{"compound": "SiBiSe₃", "space_group": "P3̄1m, no. 162", "method": "r2SCAN+rVV10", "ΔH_f [eV per atom]": -0.47}
{"compound": "sodium tellurate (Na₂TeO₄)", "space_group": "I4/mmm, no. 139", "method": "LAK", "remark": "doubtful: it includes the strain energy of another functional's geometry", "ΔH_f [eV per atom]": -1.57, "experiment": "Na2TeO4 (phase not stated): formation enthalpy -1270.7 kJ/mol (298 K)"}
{"compound": "KNa₂YCl₆", "space_group": "R3, no. 146", "method": "SOGGA11-X", "computed direct band gap [eV]": 8.521}
{"compound": "ordered Rb₀.₅K₁.₅NaP", "space_group": "P3m1, no. 156", "method": "LC-ωPBE", "computed direct band gap [eV]": 5.244, "Hill shear modulus [GPa]": 12.84, "Hill Young's modulus E_H [GPa]": 31.87, "second-order elastic constant C11 [GPa]": 43.27, "second-order elastic constant C12 [GPa]": 13.98, "second-order elastic constant C13 [GPa]": 10.73}
{"compound": "ordered Sn₀.₂Si₀.₈", "space_group": "R3̄m, no. 166", "system": "constrained to the GeSi₄ lattice", "method": "r²SCAN", "average nearest-neighbour interatomic distance [Å]": 2.322, "average Sn-site bond length (4 nearest neighbors) [Å]": 2.460}
{"compound": "HRhS₂", "space_group": "Pmn2₁, no. 31", "method": "DD-RSH-CAM", "computed direct band gap [eV]": 1.764}
{"compound": "ordered Cs₀.₂₅Rb₀.₂₅K₀.₅I", "space_group": "P2/m, no. 10", "system": "2 GPa", "method": "B1WC", "computed band-gap energy [eV]": 5.08}
{"compound": "Mg2ZnBi2", "space_group": "P3m1", "method": "PBEsol", "density of states N(E) averaged over approximately E_F ± 0.2 eV [states/eV per atom]": 0.186, "Hill shear modulus [GPa]": 14.89, "Hill Young's modulus E_H [GPa]": 39.99, "second-order elastic constant C11 [GPa]": 65.20, "second-order elastic constant C12 [GPa]": 38.30, "second-order elastic constant C13 [GPa]": 26.56}
{"compound": "Sc₆N₃S₂O", "space_group": "C2/m, no. 12", "method": "LDA", "remark": "doubtful: it includes the strain energy of another functional's geometry", "ΔH_f [eV per atom]": -2.61}
{"compound": "CaMg₃Se₄", "space_group": "Cm, no. 8", "system": "2 GPa", "method": "HSEsol", "volume [Å3/atom]": 24.8}
{"compound": "Ca₃Ga₂O₆", "space_group": "I4/mmm, no. 139", "method": "r2SCAN+D3(BJ)-ATM", "static ε_r": 31.0}
{"compound": "Sc₂Co₂MnCuGe₄", "space_group": "C222, no. 21", "method": "SCAN", "magnetization M [μB/atom]": 0.63}